[r2SCAN+rVV10 with HSE06 band edges] Fm-3m Na2Te(111) on P-3m1 Ba5Ta4O15(0001): valence band offset Ev(Na2Te) − Ev(Ba5Ta4O15) = 3.04 eV, conduction band offset Ec(Na2Te) − Ec(Ba5Ta4O15) = 1.41 eV
[r2SCAN+rVV10 with HSE06 band edges] CdF2 (111) (Fm-3m)/LiF (100) (Fm-3m) heterointerface: valence band offset Ev(CdF2) − Ev(LiF) = 0.225 eV, conduction band offset Ec(CdF2) − Ec(LiF) = -6.40 eV
[r2SCAN+rVV10] I41md NbAs(101) on Fm-3m Li3Sb(110), fit 3: minimum interfacial distance = 2.44 Å, interface dipole (ID) = 0.710 eV
[r2SCAN+rVV10 with HSE06 band edges] SrZrO3 (010) (Pnma)/HfO2 (001) (P4_2/nmc) heterointerface, coincidence cell 2: valence band offset Ev(SrZrO3) − Ev(HfO2) = 1.28 eV, conduction band offset Ec(SrZrO3) − Ec(HfO2) = 0.283 eV
[r2SCAN+rVV10] TaC (100) (Fm-3m)/Ru (0001) (P6_3/mmc) junction: work of separation per unit area = 3.79 J/m2, minimum interfacial distance = 2.15 Å, ΔΦ (TaC relative to Ru) = -1.42 eV
[r2SCAN+rVV10] Fm-3m PrH2(110) on Fm-3m SrO(100): minimum interfacial distance = 2.46 Å, interface dipole (ID) = 1.06 eV
[r2SCAN+rVV10 with HSE06 band edges] Fm-3m BaO(100) on Pnma CaSnO3(010): valence band offset Ev(BaO) − Ev(CaSnO3) = 0.645 eV, conduction band offset Ec(BaO) − Ec(CaSnO3) = -0.336 eV
[r2SCAN+rVV10 with HSE06 band edges] Fm-3m Au(100) on R-3m NaInSe2(10-14) (remark: this method failed a lab check: a barrier's change between two metals on one substrate): Ec − EF at the interface = 0.321 eV, EF − Ev at the interface = 1.46 eV
[r2SCAN+rVV10] Al (100) (Fm-3m)/LaOCl (001) (P4/nmm) junction: minimum interfacial distance = 3.27 Å, interface dipole (ID) = 0.266 eV
[r2SCAN] iron monoboride (I4_1/amd): magnetic moment = 1.06 μB per atom; vs lab value: FeB (FeB type, Pnma): saturation moment per atom 0.56 μB (bulk magnetic measurements)
[r2SCAN+rVV10 with HSE06 band edges] MoP (0001) (P-6m2)/Al2O3 (0001) (R-3c), coincidence cell 2 (remark: this method failed a lab check: a barrier's change between two metals on one substrate): Ec − EF at the interface = 4.13 eV, EF − Ev at the interface = 4.06 eV
[r2SCAN+rVV10 with HSE06 band edges] monolayer MoS2 stacked on monolayer ZrSeS: conduction band offset Ec(MoS2) − Ec(ZrSeS) = 0.717 eV
[r2SCAN+rVV10] Nb (110) deposited on BeO (10−10) (remark: this method failed a lab check: a work of adhesion's change between two substrates): interface separation energy = 1.04 J/m2, work of adhesion (capped at twice the metal surface energy) = 1.04 J/m2, equilibrium wetting angle θeq = 126 degrees
[r2SCAN+rVV10 with HSE06 band edges] Be (10-10) (P6_3/mmc)/ZnS (110) (F-43m) (remark: this method failed a lab check: a barrier's change between two metals on one substrate): Ec − EF at the interface = 1.31 eV, EF − Ev at the interface = 2.10 eV
[r2SCAN] Al2VO4 (P4122): volumetric mass density = 4.21 g cm⁻³, energy above the convex hull of competing phases = 36 meV per atom, E_coh = 6.31 eV per atom
[r2SCAN+rVV10] MgI2 (0001) (P-3m1)/Sr2PdO3 (001) (Immm) junction: work of separation per unit area = 0.297 J/m2, minimum interfacial distance = 3.50 Å, interface dipole (ID) = -0.0195 eV
[r2SCAN+rVV10] KF (100) (Fm-3m)/Ta3N5 (110) (Cmcm) junction: work of separation per unit area = 0.715 J/m2, minimum interfacial distance = 2.08 Å, interface dipole (ID) = -2.65 eV
[r2SCAN] TmNi2RuBe2 (Cmmm), (201) surface, no spin: surface formation energy = 2.21 J/m2
[r2SCAN+rVV10] PdCoO2 (01-15) (R-3m)/Rh (111) (Fm-3m) junction: work of separation per unit area = 2.93 J/m2, minimum interfacial distance = 2.12 Å, ΔΦ (PdCoO2 relative to Rh) = -1.07 eV
[r2SCAN+rVV10] Ta2GaC (0001) (P6_3/mmc)/Sr (10-10) (P6_3/mmc) junction: work of separation per unit area = 2.55 J/m2, minimum interfacial distance = 2.98 Å, ΔΦ (Ta2GaC relative to Sr) = 1.86 eV
[r2SCAN] TiTaVB6 (P-6m2): volume = 8.5 A^3/atom
[PBEsol] Zr3P (Pnma), (011) surface: electron work function = 3.36 eV
[r2SCAN+rVV10] RuAl (110) deposited on Y2O3 (110) (remark: this method failed a lab check: a work of adhesion's change between two substrates): interface separation energy = 1.36 J/m2, work of adhesion (capped at twice the metal surface energy) = 1.36 J/m2, equilibrium wetting angle θeq = 120 degrees
[r2SCAN+rVV10] Pd3Sn (100) (Pm-3m)/SrZrO3 (010) (Pnma) junction (remark: this method failed a lab check: work of separation): work of separation per unit area = 1.69 J/m2
[r2SCAN] V2B (I4/mcm), partner: Cu(001): r²SCAN adhesion energy per unit area on copper (001) = 3.40 J/m2, wetting ratio with the copper (001) surface calculated using the r²SCAN meta-GGA = 0.97, specific interfacial energy in contact with copper (001) using the r2SCAN functional = 1.95 J/m2
[r2SCAN+rVV10] Ti2C (100) (Fd-3m)/SrS (100) (Fm-3m) junction (remark: this method failed a lab check: work of separation): work of separation per unit area = 0.964 J/m2
[r2SCAN+rVV10] P42/mnm GeO2(100) on P42/ncm AuI(001): work of separation per unit area = 0.247 J/m2, minimum interfacial distance = 3.28 Å, interface dipole (ID) = 0.534 eV
[r2SCAN] Cd2In3Sn3O12 (I2_13): bulk modulus B = 164 GPa
[r2SCAN+rVV10] MgAl2C2 (0001) (P-3m1)/SiS2 (010) (Ibam) junction: work of separation per unit area = 0.241 J/m2, minimum interfacial distance = 3.00 Å, interface dipole (ID) = 0.242 eV
[r2SCAN+rVV10 with HSE06 band edges] TiB2 (0001) (P6/mmm)/GaN (10-10) (P6_3mc) (remark: this method failed a lab check: a barrier's change between two metals on one substrate): Ec − EF at the interface = 0.769 eV, EF − Ev at the interface = 2.43 eV
[r2SCAN+rVV10] BaF2 (110) (Fm-3m)/KCl (100) (Fm-3m) junction, coincidence cell 3: work of separation per unit area = 0.292 J/m2, minimum interfacial distance = 2.68 Å, interface dipole (ID) = -0.0103 eV
[HSE06 + spin-orbit coupling] GaAs1−xSbx (x = 0.625)/InxAl1−xAs (x = 0.1875), coherently strained to (001)-oriented In0.215Ga0.785As: conduction band offset Ec(In0.1875Al0.8125As) − Ec(GaAs0.375Sb0.625) = 0.0785 eV, valence band offset Ev(GaAs0.375Sb0.625) − Ev(In0.1875Al0.8125As) = 1.17 eV, theoretical Eg(GaAs0.375Sb0.625) = 0.722 eV, theoretical Eg(In0.1875Al0.8125As) = 1.97 eV